r2SCAN+rVV10 predicts that GeSbTe3 (R3m) has a density of states within about 0.2 eV of the Fermi level of 0.480 states/eV per atom.
hybrid DFT (HSE06) predicts that the orthorhombic ZnSnN2 (100) surface (Pna2_1) (slab thickness = 8.8 Å) has a computed smallest direct gap of 0.870 eV.
DFT (r2SCAN) gives Ba5SrZn6Ga2 (P1) (middle dopant–dopant configuration) a lattice constant a of 6.169 Å, a lattice constant b of 9.450 Å, a lattice constant c of 15.18 Å and a shortest distance between the two Sr atoms of 4.681 Å.
DFT (r2SCAN) gives Fe at the Mn position (Fe_Mn) in CrB-type MnB (1/12 substitution) a substitution energy of 0.3 eV.
r2SCAN+D3(BJ) gives Hf4S5SeTe2 (Pm) a formation energy of -1.6 eV/atom.
DFT (PBEsol) predicts that AlPTe2Se2 (P1) has an electron effective mass of 0.57 m_e.
PET-OMat-S (machine-learned potential) gives VMo3 (Fm-3m) (remark: without LO-TO splitting) a highest zone-center phonon of 260 cm-1.
PET-MAD-S 1.6 (machine-learned potential) predicts that Ta4Nb2Si2C7P (P3m1) (dopants on mutually distant sites) (remark: doubtful: the cells may differ in a second way, such as a distortion that only some of them made, so their differences needn't come from the stated change) has an interaction energy of the pair (negative for attraction) of -1.184 eV.
HISS predicts that W4Mn (I4/m) has a magnetic moment of 0.6 μB/atom.
DFT (PBEsol) predicts that Mn3ReO6 (P21/c) (remark: not the ground state; doubtful) has a longitudinal speed of sound in a polycrystal of 5.826 km/s, a transverse speed of sound in a polycrystal of 2.722 km/s and an elastic Debye temperature of 425.4 K.
r2SCAN+rVV10 gives Se at the S position (Se_S) (next to 3 Bi) in Ge2Bi2S2Te3 (R3m) (1/8 substitution) a lattice constant a of 4.130 Å, a lattice constant c of 52.02 Å, a mean distance from the doped site to its 3 nearest neighbours of 2.835 Å and a change in volume per atom of 0.627 %.
DFT (r2SCAN) predicts that the Pd3Ag4 (010) surface (Immm) (slab thickness = 9.9 Å) has a mean distance to the nearest neighbour of 2.802 Å, a distance between the film's outermost nuclei of 8.000 Å and a shortest distance between two atoms of 2.769 Å.
DFT (PBEsol) gives Pt4PdAu (P4/mmm) an elastic constant C33 of 302.5 GPa, an elastic constant C44 of 71.14 GPa, a Poisson's ratio (Hill average) of 0.389, a longitudinal speed of sound in a polycrystal of 4.116 km/s, a transverse speed of sound in a polycrystal of 1.756 km/s and an elastic Debye temperature of 238.4 K.
DFT (r2SCAN) gives Y5RuIn4 (P4/mmm) a density of states within about 0.4 eV of the Fermi level of 0.523 states/eV per atom.
DFT (PBEsol) gives Sr2AuIn7 (P4mm) a density of states within about 0.4 eV of the Fermi level of 0.308 states/eV per atom.
DFT (PBEsol) gives SnSi3Ge4 (Pm) a computed gap between filled and empty levels of 0.044 eV.
DFT (r2SCAN) gives the TaW4Ir5 (110) surface (P4/mmm) (slab thickness = 7.8 Å) a work function of 4.8 eV.
DFT (PBEsol) predicts that the YbBr2 (001) surface (Pbcn) (slab thickness = 10.8 Å) has an ionization potential of 3.6 eV.
hybrid DFT (HSE06) gives Be at the B position (Be_B) in In2AlBSb4 (Pmm2) (1/4 substitution) a computed widest gap near the Fermi level of 0.655 eV and a computed gap between filled and empty levels of 0.000 eV.
DFT (r2SCAN) gives K2MgSnTe4 (I-42m) a computed widest gap near the Fermi level of 1.286 eV and a computed gap between filled and empty levels of 1.286 eV.
MACE-MPA-0 (machine-learned potential) predicts that S at the O position (S_O) (site 1 of 2) in ScGe2TaO8 (I-4m2) (1/32 substitution) has a substitution energy of 3.9 eV.
DFT (PBEsol) predicts that the Ge2C (110) surface (I4_1/amd) (slab thickness = 11.0 Å) has a work function of 5.1 eV.
DFT (r2SCAN) gives the Fe2GeSi (110) surface (P4/mmm) (slab thickness = 3.9 Å) (remark: doubtful) a work function of 4.7 eV.
DFT (r2SCAN) predicts that a neutral Mo vacancy in MoAs2 (Cmc21) (36-atom cell) has a density of states within about 0.4 eV of the Fermi level of 0.286 states/eV per atom.